{"formula": "monoclinic Cs₂Al₂P₂S(010) surface", "sg": "C2/m", "case": "d_slab = 4.0 Å", "xc": "HSE06", "mean nearest-neighbour (NN) spacing [angstrom]": 2.592, "slab thickness d between the centres of the outermost atoms [angstrom]": 2.815, "shortest nearest-neighbor distance [angstrom]": 2.233}
{"formula": "rutile SnO2", "sg": "P42/mnm", "case": "(101) surface, 5.3 Å film", "experimental value": "bulk SnO2 (rutile, P42/mnm): band gap = 3.7 eV", "xc": "HSE06", "calculated E_g [eV]": 2.44}
{"formula": "hexagonal Mo₃InS₃", "sg": "P6₃/m", "xc": "SCAN+rVV10", "remark": "doubtful: it includes the strain energy of another functional's geometry", "formation energy from the elements [eV atom⁻¹]": -0.60}
{"formula": "cubic MnFeSi₂", "sg": "Fm-3m", "case": "rhenium substituting for manganese, substitution level 1/8", "xc": "r2SCAN+rVV10", "mean density of states in a window of roughly ±0.4 eV centred on E_F [states/eV per atom]": 0.686}
{"formula": "trigonal Nb₆C₅N", "sg": "P-31m", "xc": "r2SCAN", "formation energy from the elements [eV atom⁻¹]": -0.73}
{"formula": "hexagonal Pd₆AlSn₂", "sg": "P-62m", "xc": "PBEsol", "incompressibility [GPa]": 154}
{"formula": "orthorhombic InAl₄As₃Sb₂(010) surface", "sg": "Imm2", "case": "d_slab = 8.4 Å", "xc": "PBEsol", "electron affinity χ [eV]": 4.23}
{"formula": "monoclinic Nb₃WSe₈", "sg": "Cm", "xc": "r2SCAN+D3(BJ)", "formation energy from the elements [eV atom⁻¹]": -0.89}
{"formula": "orthorhombic Rb₂GeClBr₃", "sg": "Immm", "xc": "r2SCAN", "incompressibility [GPa]": 19}
{"formula": "monoclinic Mn₂Ni₄Zn₃(001) surface", "sg": "C2/m", "case": "d_slab = 22.1 Å", "xc": "HSE06", "remark": "doubtful: it includes the strain energy of another functional's geometry", "surface energy γ [J/m2]": 1.47}
{"formula": "monoclinic Y₆Bi₃TeSe₂(010) surface", "sg": "C2/m", "case": "d_slab = 12.8 Å", "xc": "PBEsol", "work function φ [eV]": 3.36}
{"formula": "GaAlBAs3", "sg": "Cm", "case": "neutral As vacancy (site 2 of 3), 36-atom cell", "xc": "DD-r2SCANH", "calculated largest spacing between adjacent energy levels near the Fermi level [eV]": 0.574, "calculated occupied-unoccupied gap [eV]": 0.000}
{"formula": "ScIrCoIn", "sg": "F-43m", "case": "(110) surface, 4.4 Å film", "xc": "r2SCAN+SOC", "remark": "doubtful", "mean density of states in a window of roughly ±0.2 eV centred on E_F [states/eV per atom]": 0.609}
{"formula": "cubic magnesium iron hydride", "sg": "Fm-3m", "xc": "PBEsol0", "calculated largest spacing between adjacent energy levels near the Fermi level [eV]": 4.901, "calculated occupied-unoccupied gap [eV]": 4.901}
{"formula": "monoclinic Cd₅ZnS₆", "sg": "Pm", "case": "neutral cadmium self-interstitial, 24 atoms per supercell, pure elements as reference", "xc": "HSE06", "remark": "doubtful: it includes the strain energy of another functional's geometry", "formation enthalpy [eV]": 3.33}
{"formula": "Pt3Ag", "sg": "R-3m", "case": "(11-20) surface, 6.9 Å film", "xc": "HISS", "remark": "doubtful: it includes the strain energy of another functional's geometry", "surface energy γ [J/m2]": 1.69}